| compound | case | method | ZPE contribution to the overall reaction energy, from the separated reactants to the product [eV] |
|---|---|---|---|
| otherwise H-covered Si(001) with a (2×1) reconstruction | reaction SnCl4(g) → SnCl3* + Cl* (dissociative adsorption; SnCl3 goes to the Ge atom and Cl to the Si atom) at the two atoms of one dimer (bare Si and bare Ge), 2.36 nm² cell | r2SCAN+rVV10 | 0.04 |